Simulation summary

## orthorhombic Ta3Ru4Cu (Pmmm)
PET-MAD-S 1.6 (machine-learned potential) results
atomic volume: 15.1 A^3/atom

## tetragonal Ag2CdVTe4 (I-42m), -1% strain applied along the [001] axis
GGA-PBEsol results
atomic volume: 30.4 A^3/atom

## cubic InSnSb (F-43m)
LDA results
atomic volume: 30.5 A^3/atom

## orthorhombic Ga3AlP2As2 (Fmm2)
r²SCANh results
atomic volume: 21.4 A^3/atom

## SrAuIn2Ge (I4mm)
r²SCAN+SOC results
atomic volume: 24.5 A^3/atom

## triclinic Al3InN2PAs (P1)
r²SCANh results
atomic volume: 16.1 A^3/atom

## tetragonal MgCdGe2As4 (I-4), pressure: 3 GPa
vdW-DF2 results
atomic volume: 26.5 A^3/atom

## monoclinic Na2TeSOF4 (Cm)
SevenNet-l3i5+D3(BJ) (machine-learned potential) results
atomic volume: 16.7 A^3/atom